Simulation summary

SOGGA predicts that the (1 0 0) surface plane of Au3Ag2In2 intermetallic (space group C2/m) (slab thickness = 9.2 Å) has a DOS near EF (about ±0.2 eV) of 0.321 states/eV per atom.
r²SCAN predicts that the (0 0 1) surface plane of Ti2MoGe2Si4 (space group C222) (slab thickness = 6.5 Å) has a DOS near EF (about ±0.2 eV) of 0.831 states/eV per atom.
r²SCAN+rVV10 predicts that TiSTe (space group P2/m) has a DOS near EF (about ±0.2 eV) of 0.281 states/eV per atom.
HSE gives the (100) surface of PtAl3 (space group Pnma) (13.7 Å film) a DOS near EF (about ±0.2 eV) of 0.276 states/eV per atom.
SOGGA predicts that Ru5Rh intermetallic (space group Cm) has a DOS near EF (about ±0.2 eV) of 0.848 states/eV per atom.
r²SCAN+D3(BJ) predicts that a two-dimensional crystal of tungsten vanadium sulfide (WVS4) (space group Cm) (thickness of 2 layers) has a DOS near EF (about ±0.2 eV) of 0.440 states/eV per atom.
r²SCAN predicts that the (1 1 0) surface plane of Sr2PdAg intermetallic (space group P4/mmm) (slab thickness = 5.3 Å) (remark: doubtful) has a DOS near EF (about ±0.2 eV) of 0.479 states/eV per atom.
HSE gives the (11-20) surface plane of palladium tungsten phosphide (PdWP2) (space group P6_3/mmc) (slab thickness = 8.5 Å) a DOS near EF (about ±0.2 eV) of 0.336 states/eV per atom.
r²SCAN gives TiCoNiZn intermetallic (space group F-43m) a DOS near EF (about ±0.2 eV) of 0.844 states/eV per atom and a Fermi velocity averaged over the Fermi surface of 2.821 10⁵ m/s.
r²SCAN predicts that the (0 1 0) surface plane of platinum boride (Pt2B) (space group Fddd) (slab thickness = 8.6 Å) (remark: doubtful) has a DOS near EF (about ±0.2 eV) of 0.324 states/eV per atom.
HSE gives CuO2Br (space group R-3m) a DOS near EF (about ±0.2 eV) of 0.288 states/eV per atom, a spin polarization P close to the Fermi level of -41.01 % and a highest spin moment of any atom of 0.889 Bohr magnetons.
GGA-PBEsol predicts that the (1 1 0) surface plane of Nb2CrMn intermetallic (space group Fm-3m) (slab thickness = 8.6 Å) has a DOS near EF (about ±0.2 eV) of 1.043 states/eV per atom, a spin polarization P close to the Fermi level of -4.22 % and a highest spin moment of any atom of 1.456 Bohr magnetons.